cubic dicalcium stannide (Fm-3m) was studied in PET-OMAD-S (machine-learned potential), where its longitudinal acoustic velocity (polycrystalline average) equals 4.413 km s⁻¹, its polycrystalline shear wave velocity equals 2.161 km s⁻¹ and its ΘD (elastic) equals 221.7 K.
Within DFT-HSE06, Cd2Sn2S3Se (Cm) is found to have a calculated band gap of 1.54 eV.
Within DFT-HSE06, TiRhCo2 (P4/mmm) is found to have a volume per atom of 12.0 Å^3/atom.
Within DFT-HSE06, CuGaSnTe4 (I-4) is found to have an enthalpy of formation of -0.32 eV atom⁻¹.
Ag2In2Se3S (Pm) (uniaxial strain ∥ [010]: +1%) was studied in PET-OMat-S (machine-learned potential), where its E_strained − E_unstrained equals 0.319 meV per atom and its axial stress under uniaxial loading (tensile positive) equals 0.362 GPa.
Within WC, Pb2SnSTe2 (P3m1) (+1.6% biaxial strain parallel to (0001)) is found to have a calculated band gap of 0.40 eV.
Within PET-MAD-S 1.6 (machine-learned potential), Ga7P2As3Sb2 (R3m) (in the unit cell of In7P2As3Sb2) (remark: without LO-TO splitting) is found to have a maximum zone-center phonon frequency (no LO-TO splitting) of 296 cm-1.
Cu2InAlS3Se (P1) was studied in PET-MAD-S 1.6 (machine-learned potential), where its volume per atom equals 20.5 Å^3/atom.
Within SevenNet-l3i5 (machine-learned potential), LiRhF6 (R-3) (remark: without LO-TO splitting) is found to have a maximum zone-center phonon frequency (no LO-TO splitting) of 587 cm-1.
BaMgTe2 (Cmcm) was studied in evGW0@r²SCAN, where its calculated band gap equals 2.54 eV.
Lu2RuNi3 (R-3m) (-1.2% biaxial strain parallel to (10-10)) was studied in PET-OMat-S (machine-learned potential), where its wavenumber of the lowest-lying optical phonon at the Brillouin zone centre (negative if imaginary) equals 93.71 cm-1.
CsCl-type CoSi (Pm-3m) (-1.5% biaxial strain in the (001) plane) was studied in PBEsol+DMFT, where its largest long-lived d-shell local moment in the paramagnetic state equals 0.249 μ_B, its maximum instantaneous local moment of a d shell equals 1.311 μ_B and its quasiparticle mass renormalization equals 1.444.
Within PBEsol0, Ga2AlAsTe3 (Cm) is found to have a calculated band gap of 1.34 eV.
ScIn3GaN5 (R3m) (-0.75% biaxial strain parallel to (0001)) was studied in HISS, where its volume per atom equals 14.0 Å^3/atom.
Within DFT-PBEsol, Pb6S5 (C2/m) is found to have a density of states N(E) averaged over approximately EF ± 0.4 eV of 0.207 states/eV per atom, a Hill-averaged shear modulus GH of 19.09 GPa, a VRH Young's modulus of 50.22 GPa, a Hill-averaged Poisson ratio of 0.316, a longitudinal acoustic velocity (polycrystalline average) of 2.989 km s⁻¹ and a polycrystalline shear wave velocity of 1.552 km s⁻¹.
Within PBEsol+DMFT, spinel MgV2O4 (Fd-3m) (+3% biaxial strain in the (001) plane, other dimensions held) (remark: not the ground state) is found to have a largest long-lived d-shell local moment in the paramagnetic state of 1.946 μ_B and a maximum instantaneous local moment of a d shell of 2.145 μ_B.